First-principles data

1. rhombohedral Sc<sub>3</sub>In<sub>2</sub>Al<sub>2</sub>N<sub>7</sub> (space group R-3m): DFT (PBEsol) (remark: doubtful) ε<sub>s</sub> 36.8
2. rhombohedral CdAlAsSe(11-20) surface (space group R3m), 8.2 Å film: HSE06 hybrid DFT average nearest-neighbour interatomic distance 2.459 Å, distance between the top and bottom atomic planes of the slab 6.804 Å, min. internuclear distance 2.367 Å